compound, space group, theory, remark, energy relative to the composition-weighted average of NaCl and LiCl in their Fm3̄m forms [meV per atom]
Cl4 Li3 Na1, Pm3̄m, PBE, doubtful: it includes the strain energy of another functional's geometry, 31.28